{"formula": "the reaction SiHCl3* → SiHCl2* + Cl* on Ru/Si-terminated CsCl-type RuSi(110) precovered with 14.4 Si per nm²", "case": "0.97 nm² cell", "xc": "RPBE//rev-vdW-DF2", "remark": "not checked against measurements; the surface itself rearranges", "reaction energy (each species adsorbed separately) [eV]": -0.48}
{"formula": "reaction Ru(PhEt)(chd)* → Ru(chd)* + PhEt* on Ru(10-15) precovered with 5.9 NH per nm²", "case": "1.69 nm² cell, PhEt: ethylbenzene, chd: 1,3-cyclohexadiene", "xc": "r²SCAN+rVV10//rev-vdW-DF2", "remark": "the same calculation in rev-vdW-DF2 missed its lab check on clean surfaces' barriers; the layer rearranges into a higher form than its reference, and a lower one may exist; the search may have missed a lower arrangement of the layer", "energy of the transition state relative to the gas-phase reactant [eV]": -2.95}
{"formula": "monoclinic zirconium dioxide", "case": "Mo atom occupying a Zr lattice site (MoZr), charge +1, spin 1/2, about C1 symmetry, nucleus: Zr with 7 O at 2.03 to 2.28 Å, 3.32 Å from the atom with the most spin", "xc": "DFT-HSE06", "remark": "not checked against measurements", "quadrupole coupling eQVzz/h of ⁹¹Zr [MHz]": -25.5, "field-gradient asymmetry η": 0.39}
{"formula": "aluminum nitride (AlN)", "case": "Co interstitial (Co_{i}), charge +1, 2 unpaired electrons, no free-carrier scattering, 1e20 defects/cm³, averaged over directions", "xc": "HSE06 (partly with r²SCAN force constants) + T-matrix and Boltzmann transport", "remark": "the same calculation in r2SCAN missed its lab check on dopants that give free carriers; the defect's scattering is probably a little low; leaves out scattering by the defect's spin or reorientation", "reduction of the lattice thermal conductivity at 300 K [%]": 54, "added thermal resistivity at 300 K [m K/kW]": 3.5}
{"formula": "cassiterite (tin dioxide)", "case": "S atom occupying an O lattice site (SO), charge +1, spin 1/2, about C2v symmetry, nucleus: Sn with 6 O at 2.06 to 2.10 Å, 3.75 Å from the atom with the most spin, mean of 2 alike", "xc": "PBEsol on HSE06 geometries", "remark": "this charge is never the stable one; the isotropic part lacks core polarization", "isotropic ¹¹⁹Sn hyperfine coupling a [MHz]": 23.2, "axial ¹¹⁹Sn hyperfine coupling b (A∥ = a + 2b) [MHz]": -0.22}
{"formula": "ordered Hf0.5Zr0.5O2", "sg": "No. 7", "case": "vacancy–Ta complex (VO–TaHf), polar orthorhombic phase, Hf and Zr in alternate (001) planes, charge +1, on the O site with 2 Hf at 2.13 to 2.25 Å and 2 Zr at 2.13 to 2.26 Å, atom: O with 1 Ta at 1.93 Å, 1 Hf at 2.20 Å and 1 Zr at 2.24 Å, 1.9 Å from the defect", "xc": "HSE06 ΔSCF on r²SCAN geometries", "remark": "such values missed their lab check", "core-level O 1s binding-energy shift (relative to the same site in the perfect crystal) [eV]": 0.44, "core-level O 1s binding-energy shift (relative to the mean over O's sites in the perfect crystal) [eV]": 0.20}
{"formula": "gallium nitride (GaN)", "case": "Zn–Li complex (ZnGa–LiGa), charge -1, spin 1, about Cs symmetry, nucleus: Zn with 4 N at 2.00 to 2.03 Å, part of the defect, 3.29 Å from the atom with the most spin", "xc": "DD-PBE0 on HSE06 geometries", "quadrupole coupling eQVzz/h of ⁶⁷Zn [MHz]": 12.7, "net spin on the atom (in its Voronoi cell) [electrons]": 0.022}
{"formula": "germanium (Ge)", "case": "Li–Sn complex (Li_{i}–Sn_{Ge}), at the measured lattice, charge +1, C2v symmetry, atom: the defect's Li, with 9 Ge and 1 Sn as neighbours", "xc": "DFT-r2SCAN", "single-atom (Einstein) wavenumber (stiffest axis, with all other atoms held) [cm-1]": 359, "single-atom (Einstein) wavenumber (middle axis, with all other atoms held) [cm-1]": 351, "single-atom (Einstein) wavenumber (softest axis, with all other atoms held) [cm-1]": 336}
{"formula": "the gas-phase dissociative electron attachment e⁻ + Fe(CO)3(NCMe) → Fe(CO)2(NCMe)⁻ + CO", "case": "NCMe: acetonitrile", "xc": "ωB97M-V//ωB97X-D3(BJ)", "remark": "not checked against measurements; spin-contaminated", "thermochemical threshold energy at 0 K [eV]": -0.26}
{"formula": "interstitial Si near the interface of SiO2 on Si(001) (model 3)", "case": "2.3 Å into the amorphous SiO2 from interface 1, bonded to 2 O + 2 Si at charge +2, bonded to 3 Si at charge -2", "xc": "DFT-r2SCAN", "remark": "one site in one model; one charge is only metastable; includes a wider rearrangement of the stack; the defect moves or rebonds away from this site; its depth differs with its charge; the same calculation in HSE06 missed its lab check", "transition level above valence band of Si (+2/+1) [eV]": -0.15}
{"formula": "iridium (Ir)", "sg": "No. 225", "case": "cleavage through a sheet of Be on Ir sites in the (111) plane, 3.91 Be per nm² or 1 per 4 primitive cells of the plane, neutral cell, cut between atomic planes 2.22 Å apart", "xc": "RPBE on rescaled r²SCAN geometries", "remark": "not checked against measurements", "change in the rigid work of separation per Be atom (from the pure crystal's) [eV]": 0.33, "peak traction (in rigid separation, estimated at r2SCAN's peak opening) [GPa]": 37.0, "relative change in the peak traction (from the pure crystal's, estimated at r2SCAN's peak opening) [%]": -0.9}
{"formula": "interstitial oxygen in amorphous indium zinc oxide (In:Zn = 5:1)", "case": "at a site where it rests at charge 0 as a peroxide ion, with O bonded to In at 2.12 Å, In at 2.19 Å, and O bonded to In at 2.18 Å, In at 2.42 Å, Fermi level at the conduction band minimum, against ½O2", "xc": "HSE06 (relaxed in HSE06)", "remark": "a learned potential made the glass; not checked against measurements, and a related check on crystals missed; one site in one model", "formation energy (charge -2) [eV]": 0.03}
{"formula": "amorphous indium gallium zinc oxide with an atomic ratio of In:Ga:Zn = 4:1:1", "case": "In atom (bonded to 6 O; 2.56 Å from the defect) at interstitial H (charge -1; as a hydroxyl; nearest metals In at 2.6 Å, In at 2.7 Å, In at 2.8 Å, Zn at 3.2 Å and In at 3.2 Å)", "xc": "LAK on r²SCAN geometries", "remark": "such values missed their lab check, which had only other elements; a learned potential made the glass; it may ionize in a larger cell; metals trap two of the electrons, and in HSE06 such forms are almost never as stable as charge +1", "quadrupole coupling C_Q of ¹¹⁵In [MHz]": -153}
{"formula": "wurtzite ZnO alloyed with Ca at 8.33% of the cation sites", "case": "(0001) film at +1% biaxial strain, one quasi-random Zn44Ca4O48 cell, lowest unconstrained path found for polarization reversal in 48 formula units", "xc": "DFT-PBEsol", "remark": "not checked against measurements", "switching barrier [meV per formula unit]": 48.7}
{"formula": "zircon-type hafnium silicate", "case": "Sn atom occupying a Hf lattice site (SnHf), charge -1, spin 1/2, about D2d symmetry, nucleus: O with 1 Si at 1.61 Å, 1 Hf at 2.17 Å and 1 Sn at 2.20 Å, 2.2 Å from the atom with the most spin, mean of 4 alike", "xc": "DFT-HSE06", "remark": "this charge is never the stable one", "isotropic ¹⁷O hyperfine coupling a [MHz]": -105, "axial ¹⁷O hyperfine coupling b (A∥ = a + 2b) [MHz]": -9.88, "quadrupole coupling eQVzz/h of ¹⁷O [MHz]": 3.24, "field-gradient asymmetry η": 0.83, "net spin on the atom (in its Voronoi cell) [electrons]": 0.070, "net s spin on the atom (in its PAW sphere) [electrons]": 0.012}
{"formula": "α-quartz SiO2", "sg": "P3221", "case": "Hf on Si's site next to interstitial Na, charge 0, spin 1/2, about C1 symmetry, nucleus: Na with 6 O at 2.12 to 2.47 Å, part of the defect, 3.2 Å from the atom with the most spin", "xc": "DD-PBE0 on HSE06 geometries", "remark": "this charge is never the stable one", "quadrupole coupling eQVzz/h of ²³Na [MHz]": -5.42, "net spin on the atom (in its Voronoi cell) [electrons]": 0.005}
{"formula": "hydrolysis of the Si-Si bond in SiH2(SiH3)-SiH3 (a cluster model of silicon) in aqueous solution", "case": "no further explicit waters, etchant at 1 mol/L, direct path with no adduct", "xc": "ωB97M-V/SMD//B3LYP-D4", "remark": "this method missed its lab check; the change with temperature is unreliable", "Gibbs energy barrier at 80 °C (largest rise from the reactants or any minimum reached first) [kJ/mol]": 181.1, "log10 of the Eyring rate per bond in s⁻¹ (80 °C, in pure water)": -13.9, "Gibbs energy barrier at 160 °C (largest rise from the reactants or any minimum reached first) [kJ/mol]": 188.0, "log10 of the Eyring rate per bond in s⁻¹ (160 °C, in pure water)": -9.7}
{"formula": "amorphous In-Zn mixed oxide with a molar In-to-Zn ratio of 1:5", "case": "O atom (bonded to 3 In and 1 Zn at 1.96 to 2.31 Å), defect-free, quenched sample 3", "xc": "LAK on r²SCAN geometries", "remark": "such values missed their lab check; a learned potential made the glass", "quadrupole coupling C_Q of ¹⁷O [MHz]": 1.79}
{"formula": "amorphous indium gallium zinc oxide with an atomic ratio of In:Ga:Zn = 3:1:1", "case": "O atom (bonded to 4 In; 3.97 Å from the defect) at an O vacancy (charge +2; the missing O was bonded to 4 In; nearest metals In at 2.2 Å, In at 2.4 Å, In at 2.5 Å, In at 2.8 Å and Zn at 3.3 Å)", "xc": "DFT-r2SCAN", "remark": "not checked against measurements; a learned potential made the glass; includes a lasting rearrangement of the glass; without the cell's charged background, about 0.2 eV higher per unit of positive charge; with the core hole its sign may differ", "initial-state O 1s binding-energy shift (relative to its element's mean in the defect-free film) [eV]": 0.30, "initial-state O 1s binding-energy shift (relative to the same atom without the defect) [eV]": 0.17}
{"formula": "In atom occupying an Ta site in amorphous Ta50N32O18", "case": "mean over sites", "xc": "DFT-r2SCAN", "remark": "not checked against measurements; a learned potential made the glass; sites were chosen for an easy hop of the host's atom", "barrier to hop into a neighbouring Ta vacancy [eV]": 1.13}
{"formula": "zirconium disilicide (ZrSi2)", "sg": "No. 63", "case": "dissolved Rh, rich limits set by the pure elements or spontaneous vacancies, ignoring other compounds", "xc": "DFT-r2SCAN", "remark": "not checked against measurements", "equilibrium activation energy of diffusion as an interstitial, from its most stable site (Zr-rich) [eV]": 3.19, "equilibrium activation energy of diffusion as an interstitial, from its most stable site (Si-rich) [eV]": 3.19}
{"formula": "subsurface interstitial N under the ferromagnetic Ni(111) surface", "case": "the most weakly bound atom of an adsorbed layer of 4.2 N atoms/nm² (2 per cell), with the others left on the surface, most stable site 2.15 to 4.3 Å deep", "xc": "r²SCAN+rVV10 on rescaled rev-vdW-DF2 geometries", "remark": "the same calculation in rev-vdW-DF2 missed its lab check on pure metals", "energy relative to N on the surface [eV]": 0.93}
{"formula": "clean Mo(110)", "case": "band of the antisymmetric C-H stretch of CH3 bonded to three Mo (the lower in wavenumber of 2 such; one mode per cell) at the reacting site before the step Me* + H* → CH4 (earlier: CH4 dissociates at a bond to H), 1.1 nm² cell", "xc": "rev-vdW-DF2", "remark": "not checked against measurements", "infrared intensity (per cell, field normal to the surface) [km/mol]": 0.0}
{"formula": "silicon carbide (SiC)", "sg": "No. 186", "case": "recoiling Si atom, 4H polytype, on one of the polytype's inequivalent sites, bonded to 4 C, 192-atom cell at 0 K", "xc": "r²SCAN molecular dynamics", "remark": "not checked against measurements", "mean threshold displacement energy (for any lasting damage, over 6 random directions) [eV]": 49.8, "lowest threshold displacement energy (for any lasting damage, of 12 directions tried) [eV]": 19.7, "mean threshold displacement energy (for a Frenkel pair, not necessarily of the struck atom, over 6 random directions) [eV]": 51.1, "lowest threshold displacement energy (for a Frenkel pair, not necessarily of the struck atom, of 12 directions tried) [eV]": 19.7}